formula  space group  functional  result
Sr6IrSb2  P-62m  r2SCAN+rVV10  Ir 5d electron count per atom (filled states) 8.8; Ir 5d-band center vs. E_F (occupied states) -1.85 eV; Sb 5s electron count per atom (filled states) 1.8; Sb 5s-band center vs. E_F (occupied states) -9.39 eV; Sb 5p electron count per atom (filled states) 4.9; Sb 5p-band center vs. E_F (occupied states) -2.56 eV
CsScP2S7  C2  r2SCAN+rVV10  Cs 5p electron count per atom (filled states) 6.0; occupied Cs 5p band center relative to the valence band maximum -7.13 eV; Sc 3d electron count per atom (filled states) 1.6; P 3p electron count per atom (filled states) 2.8; S 3p electron count per atom (filled states) 4.6; occupied S 3p band center relative to the valence band maximum -2.12 eV
V3Ga2C  P4132  DFT-r2SCAN  C 2p electron count per atom (filled states) 3.3; C 2p-band center vs. E_F (occupied states) -4.25 eV
Fe5Rh6Ge  P2/m  DFT-r2SCAN  Ge 4p electron count per atom (filled states) 2.9; Ge 4p-band center vs. E_F (occupied states) -4.87 eV
LaFe4P12  Im-3  DFT-r2SCAN  La 5d electron count per atom (filled states) 2.3; La 5d-band center vs. E_F (occupied states) -4.47 eV; La 4f electron count per atom (filled states) 0.3; La 4f-band center vs. E_F (occupied states) -1.80 eV; Fe 3d electron count per atom (filled states) 7.1; Fe 3d-band center vs. E_F (occupied states) -1.29 eV
La5Au2Zn  I4/mcm  DFT-r2SCAN  La 5d electron count per atom (filled states) 2.4; La 5d-band center vs. E_F (occupied states) -1.46 eV; La 4f electron count per atom (filled states) 0.1; La 4f-band center vs. E_F (occupied states) -1.32 eV; Au 5d electron count per atom (filled states) 9.5; Au 5d-band center vs. E_F (occupied states) -5.00 eV
Y3MnTe  P21/m  r2SCAN+rVV10  Y 4d electron count per atom (filled states) 2.2; Y 4d-band center vs. E_F (occupied states) -1.63 eV; Mn 3d electron count per atom (filled states) 5.5; Mn 3d-band center vs. E_F (occupied states) -3.21 eV; Te 5s electron count per atom (filled states) 1.6; Te 5s-band center vs. E_F (occupied states) -12.56 eV
AgAu2In2  P4/mbm  DFT-r2SCAN  Ag 4d electron count per atom (filled states) 9.9; Ag 4d-band center vs. E_F (occupied states) -4.68 eV; Au 5d electron count per atom (filled states) 9.6; Au 5d-band center vs. E_F (occupied states) -5.10 eV; In 5s electron count per atom (filled states) 1.4; In 5s-band center vs. E_F (occupied states) -5.53 eV
Sc4FeTe  C2/c  DFT-r2SCAN  Sc 3d electron count per atom (filled states) 1.9; Sc 3d-band center vs. E_F (occupied states) -1.50 eV; Fe 3d electron count per atom (filled states) 6.9; Fe 3d-band center vs. E_F (occupied states) -2.19 eV; Te 5s electron count per atom (filled states) 1.7; Te 5s-band center vs. E_F (occupied states) -12.77 eV
LaNiAl2  Cmcm  DFT-r2SCAN  Al 3p electron count per atom (filled states) 2.2; Al 3p-band center vs. E_F (occupied states) -2.68 eV
Fr2C2O4·H2O  C2/c  DFT-r2SCAN  H 1s electron count per atom (filled states) 0.4; occupied H 1s band center relative to the valence band maximum -7.40 eV; C 2p electron count per atom (filled states) 1.9; occupied C 2p band center relative to the valence band maximum -6.11 eV; O 2p electron count per atom (filled states) 4.8; occupied O 2p band center relative to the valence band maximum -3.15 eV
CuScSnS3  Cmc21  DFT-r2SCAN  Cu 3d electron count per atom (filled states) 9.7; occupied Cu 3d band center relative to the valence band maximum -2.29 eV; Sc 3d electron count per atom (filled states) 1.7; Sn 5s electron count per atom (filled states) 1.9; occupied Sn 5s band center relative to the valence band maximum -5.79 eV; Sn 5p electron count per atom (filled states) 1.6
RbGeSbSe3  P21/m  r2SCAN+rVV10  Rb 4p electron count per atom (filled states) 6.0; occupied Rb 4p band center relative to the valence band maximum -11.48 eV; Ge 4s electron count per atom (filled states) 1.7; occupied Ge 4s band center relative to the valence band maximum -7.42 eV; Ge 4p electron count per atom (filled states) 2.2; Sb 5s electron count per atom (filled states) 2.0
TmMoO4F  P21/c  DFT-r2SCAN  Tm 5d electron count per atom (filled states) 1.1; occupied Tm 5d band center relative to the valence band maximum -3.08 eV; Mo 4d electron count per atom (filled states) 3.4; occupied Mo 4d band center relative to the valence band maximum -3.71 eV; O 2p electron count per atom (filled states) 4.7; occupied O 2p band center relative to the valence band maximum -1.98 eV
Pd6Ge2Si  P-62m  DFT-r2SCAN  Pd 4d electron count per atom (filled states) 9.3; Pd 4d-band center vs. E_F (occupied states) -3.41 eV; Ge 4s electron count per atom (filled states) 1.4; Ge 4s-band center vs. E_F (occupied states) -9.30 eV; Ge 4p electron count per atom (filled states) 2.7; Ge 4p-band center vs. E_F (occupied states) -4.07 eV
CrRuIr4  C2/m  DFT-r2SCAN  Cr 3d electron count per atom (filled states) 5.0; Cr 3d-band center vs. E_F (occupied states) -2.30 eV; Ru 4d electron count per atom (filled states) 7.2; Ru 4d-band center vs. E_F (occupied states) -3.20 eV; Ir 5d electron count per atom (filled states) 7.8; Ir 5d-band center vs. E_F (occupied states) -3.78 eV
V2MoRh3  P4/mmm  DFT-r2SCAN  V 3d electron count per atom (filled states) 3.8; V 3d-band center vs. E_F (occupied states) -1.94 eV; Mo 4d electron count per atom (filled states) 5.2; Mo 4d-band center vs. E_F (occupied states) -2.79 eV; Rh 4d electron count per atom (filled states) 8.2; Rh 4d-band center vs. E_F (occupied states) -3.24 eV
Gd3SiI3  I4132  r2SCAN+rVV10  I 5p electron count per atom (filled states) 5.2; I 5p-band center vs. E_F (occupied states) -5.01 eV
ScHf3Ir2  Pmc21  DFT-r2SCAN  Sc 3d electron count per atom (filled states) 1.8; Sc 3d-band center vs. E_F (occupied states) -1.94 eV; Hf 5d electron count per atom (filled states) 3.0; Hf 5d-band center vs. E_F (occupied states) -2.44 eV; Ir 5d electron count per atom (filled states) 7.9; Ir 5d-band center vs. E_F (occupied states) -3.26 eV
Pd3CuGa4  R3  DFT-r2SCAN  Ga 4p electron count per atom (filled states) 2.2; Ga 4p-band center vs. E_F (occupied states) -4.34 eV
Ta4GaSiC2  P-6m2  DFT-r2SCAN  Si 3p electron count per atom (filled states) 2.9; Si 3p-band center vs. E_F (occupied states) -3.69 eV; C 2p electron count per atom (filled states) 3.2; C 2p-band center vs. E_F (occupied states) -5.22 eV
Sr2Mg4Pt3  P-62m  DFT-r2SCAN  Pt 5d electron count per atom (filled states) 9.6; Pt 5d-band center vs. E_F (occupied states) -3.07 eV
AgSb2Se4  C2/m  r2SCAN+rVV10  Ag 4d electron count per atom (filled states) 9.8; Ag 4d-band center vs. E_F (occupied states) -3.92 eV; Sb 5s electron count per atom (filled states) 1.9; Sb 5s-band center vs. E_F (occupied states) -8.66 eV; Sb 5p electron count per atom (filled states) 2.5; Se 4p electron count per atom (filled states) 4.5
ScPtGa2  Cmcm  DFT-r2SCAN  Ga 4p electron count per atom (filled states) 2.4; Ga 4p-band center vs. E_F (occupied states) -3.51 eV